Computed values

monoclinic YCI (space group C2/m) was studied in r2SCAN+rVV10, where its total magnetic moment per atom equals 0.00 μB per atom.

Within r²SCAN, hexagonal Ta2NbAlB8 (space group P6/mmm) is found to have a total magnetic moment per atom of 0.00 μB per atom.

Within r²SCAN, BaHfCl6 (space group R-3) is found to have a total magnetic moment per atom of 0.00 μB per atom.

rhombohedral K2SrZnBi2 (space group R-3m) was studied in HSE06, where its total magnetic moment per atom equals 0.00 μB per atom.